Computed values

crystal & case & functional & remark & result \\
\hline
SiC* -> C* + Si* on Al-terminated Al₃Ti(110) & - & rev-vdW-DF2 & this method missed its lab check & transition-state energy relative to the adsorbed reactant 1.02 eV \\
reaction Ru(acac)2(CO)2* → Ru(acac)(CO)2* + acac* on Ru(0001) precovered with 7.5 H per nm² & 1.59 nm² cell, acac: acetylacetonate & r2SCAN+rVV10//rev-vdW-DF2 & the same calculation in rev-vdW-DF2 missed its lab check on clean surfaces' barriers; the saddle is mainly another motion than the bond's breaking & transition-state energy relative to the adsorbed reactant 0.80 eV \\
*H₂O → *OH + *H on Ir(111) predosed with oxygen to 5.8 atoms nm⁻² & in-plane cell area 1.03 nm² & r2SCAN+rVV10//rev-vdW-DF2 & the same calculation in rev-vdW-DF2 missed its lab check on clean surfaces' barriers & transition-state energy relative to the adsorbed reactant 1.15 eV; ETS − E(separately adsorbed products) 0.68 eV; change in apparent activation energy relative to the clean surface, both measured from the gas phase 0.00 eV \\
reaction OH* → H* + O* on N-terminated ε-TaN(10-11) & - & RPBE//rev-vdW-DF2 & - & transition-state energy relative to the adsorbed reactant 0.64 eV \\
splitting of AlH(N(CH₃)₂)* into AlH* and N(CH₃)₂* on the Al/Rh termination of RhAl(110) & - & RPBE//rev-vdW-DF2 & - & transition-state energy relative to the adsorbed reactant 1.44 eV \\
reaction Al(C2H5)(Cp)* → Al(C2H5)* + (Cp)* on Al/Ir-terminated IrAl(110) & - & RPBE//rev-vdW-DF2 & the barrier may be too low, as DFT didn't follow the whole path & transition-state energy relative to the adsorbed reactant 1.12 eV \\
loss of one O atom from adsorbed CH₂CH(CH₂)O to the Mo(111) surface, leaving CH₂CHCH₂* and O* & - & RPBE//rev-vdW-DF2 & - & transition-state energy relative to the adsorbed reactant 0.36 eV \\
the reaction CHNH2* → NH2* + CH* on Al/Sc-terminated Al3Sc(111) & - & optB88-vdW//rev-vdW-DF2 & the same calculation in rev-vdW-DF2 missed its lab check & transition-state energy relative to the adsorbed reactant 1.00 eV \\
SiF₃CH₃* → SiF₂CH₃* + F* on C49 TiSi₂(021) (Si-terminated, a < c < b setting) & - & optB88-vdW//rev-vdW-DF2 & the same calculation in rev-vdW-DF2 missed its lab check; DFT didn't follow the whole path & transition-state energy relative to the adsorbed reactant 0.66 eV; apparent activation energy relative to the gas-phase reactant 0.30 eV \\
SiHCl(ads) → SiCl(ads) + H(ads) on Si-terminated NiSi₂(111) & - & optB88-vdW//rev-vdW-DF2 & the same calculation in rev-vdW-DF2 missed its lab check & transition-state energy relative to the adsorbed reactant 0.46 eV \\
cyclo[CCCH₂CH₂CHCHCH₂CH]* → cyclo[CCCH₂CH₂CCHCH₂CH]* + H* on Rh(211) & - & optB88-vdW//rev-vdW-DF2 & the same calculation in rev-vdW-DF2 missed its lab check & transition-state energy relative to the adsorbed reactant 0.84 eV \\
reaction Cu(hfac)(vtms)* → Cu(vtms)* + hfac* on Cu(111) & hfac: hexafluoroacetylacetonate, vtms: vinyltrimethylsilane, SiC5H12 & optB88-vdW//rev-vdW-DF2 & the same calculation in rev-vdW-DF2 missed its lab check; the top lies below the separated reactants or products & transition-state energy relative to the adsorbed reactant 0.13 eV; apparent activation energy relative to the gas-phase reactant -1.44 eV \\
dissociation of adsorbed Si₂Cl₆ into adsorbed SiCl₂SiCl₃ and an adsorbed Cl atom on Si-terminated IrSi(011) (axes b < a < c) & - & RPBE//rev-vdW-DF2 & the reactant is unbound in this method, so this means little & transition-state energy relative to the adsorbed reactant 1.11 eV \\
reaction RuCl* → Ru* + Cl* on Al-terminated RuAl(100) precovered with 5.6 CH3 per nm² & in-plane cell area 1.07 nm² & rev-vdW-DF2 & this method missed its lab check on clean surfaces' barriers & transition-state energy relative to the adsorbed reactant 0.07 eV; ETS − E(separately adsorbed products) 0.28 eV; change in apparent activation energy relative to the clean surface, both measured from the gas phase -0.06 eV \\
the reaction CH2NH2* → CH2* + NH2* on Ni(111) & - & optB88-vdW//rev-vdW-DF2 & the same calculation in rev-vdW-DF2 missed its lab check & transition-state energy relative to the adsorbed reactant 1.15 eV \\
reaction Ti(N(CH3)2)3(Cp)* → Ti(N(CH3)2)3* + (Cp)* on Si-terminated TiSi(210) (axes b < c < a) & - & RPBE//rev-vdW-DF2 & the reactant is unbound in this method, so this means little & transition-state energy relative to the adsorbed reactant 1.24 eV \\
the reaction Ti(N(CH3)2)2(NH)Cl* → Ti(N(CH3)2)2NCl* + H* on N/Ti-terminated TiN(100) & - & optB88-vdW//rev-vdW-DF2 & the same calculation in rev-vdW-DF2 missed its lab check & transition-state energy relative to the adsorbed reactant 1.65 eV \\
reaction Al(C2H5)3* → Al(C2H5)2* + C2H5* on Al-terminated θ-CuAl2(001) precovered with 1.1 dmap per nm² & 1.83 nm² cell, dmap: 1-dimethylamino-2-propoxide & rev-vdW-DF2 & this method missed its lab check on clean surfaces' barriers; it may split as it lands; the saddle has no imaginary mode on a rigid slab; the saddle is mainly another motion than the bond's breaking & transition-state energy relative to the adsorbed reactant 0.24 eV \\
reaction AlH(N(CH3)2)* → Al(N(CH3)2)* + H* on Al-terminated Al3Ta(110) & - & RPBE//rev-vdW-DF2 & the top lies below the separated reactants or products & transition-state energy relative to the adsorbed reactant 0.72 eV \\
elementary step MoF₅* → MoF₄* + F* on β-Mo₂N(001) (Mo/N termination) & - & RPBE//rev-vdW-DF2 & it probably has a faster way to split & transition-state energy relative to the adsorbed reactant 0.85 eV; apparent activation energy relative to the gas-phase reactant -3.11 eV \\
bond-breaking step that turns adsorbed AlHCl₂ into adsorbed AlCl₂ plus hydrogen adatom on Al/Ni-terminated NiAl(110) & - & optB88-vdW//rev-vdW-DF2 & the same calculation in rev-vdW-DF2 missed its lab check & transition-state energy relative to the adsorbed reactant 0.07 eV; apparent activation energy relative to the gas-phase reactant -1.78 eV \\
the reaction Al(CH3)3I* → Al(CH3)2I* + CH3* on Al-terminated γ-TiAl(110) & - & optB88-vdW//rev-vdW-DF2 & the same calculation in rev-vdW-DF2 missed its lab check; only an estimate, as no saddle converged; a reactant or product has no intact minimum; further bonds break past the saddle & transition-state energy relative to the adsorbed reactant 0.40 eV \\
CH₂C(CH)N(ads) → CHC(CH)N(ads) + H(ads) on Si-terminated CoSi₂(111) & - & RPBE//rev-vdW-DF2 & - & transition-state energy relative to the adsorbed reactant 1.15 eV \\
WH_ads → W_ads + H_ads on the (110) surface of tungsten & - & RPBE//rev-vdW-DF2 & - & transition-state energy relative to the adsorbed reactant 0.15 eV \\
NiSi(010) surface step HCN(ad) → CN(ad) + H(ad) (Ni/Si-terminated, cell edges b < a < c) & - & r2SCAN+rVV10//rev-vdW-DF2 & the same calculation in rev-vdW-DF2 missed its lab check; the surface itself rearranges & transition-state energy relative to the adsorbed reactant 1.27 eV; apparent activation energy relative to the gas-phase reactant -0.80 eV \\
the reaction cyclo[CH(SiI2)CHCHCHCH]* → cyclo[CH(SiI)CHCHCHCH]* + I* on Co/Si-terminated CoSi(100) & - & optB88-vdW//rev-vdW-DF2 & the same calculation in rev-vdW-DF2 missed its lab check; a bond is so stretched that an adsorbate may be little more than its pieces & transition-state energy relative to the adsorbed reactant 0.35 eV \\
the reaction Ru(acac)2(CO)2* → Ru(acac)(CO)2* + acac* on Ru/Si-terminated CsCl-type RuSi(110) & acac: acetylacetonate & rev-vdW-DF2 & this method missed its lab check; DFT didn't follow the whole path & transition-state energy relative to the adsorbed reactant 0.79 eV; apparent activation energy relative to the gas-phase reactant -0.20 eV \\
the reaction SiH2F* → SiH2* + F* on Si/Ti-terminated Ti5Si3(0001) & - & optB88-vdW//rev-vdW-DF2 & the same calculation in rev-vdW-DF2 missed its lab check; the program warned about an electronic state; the barrier may be too low, as DFT didn't follow the whole path & transition-state energy relative to the adsorbed reactant 0.40 eV \\
surface reaction CHNH_ads → CH_ads + NH_ads on tetragonal MoSi₂(112), Si termination & - & RPBE//rev-vdW-DF2 & - & transition-state energy relative to the adsorbed reactant 0.80 eV \\
surface reaction SiF(ads) → F(ads) + Si(ads) on Si-terminated t-WSi₂(112), t = tetragonal & - & r2SCAN+rVV10//rev-vdW-DF2 & the same calculation in rev-vdW-DF2 missed its lab check; the surface itself rearranges & transition-state energy relative to the adsorbed reactant 0.96 eV \\
reaction Zn(iPr-amd)* → Zn* + iPr-amd* on Co(0001) & iPr-amd: N,N'-diisopropylacetamidinate & rev-vdW-DF2 & this method missed its lab check & transition-state energy relative to the adsorbed reactant 0.37 eV \\
SiH₂I(ads) → SiH₂(ads) + I(ads) on Si-terminated TaSi₂(101̄2) & - & r2SCAN+rVV10//rev-vdW-DF2 & the same calculation in rev-vdW-DF2 missed its lab check & transition-state energy relative to the adsorbed reactant 0.26 eV \\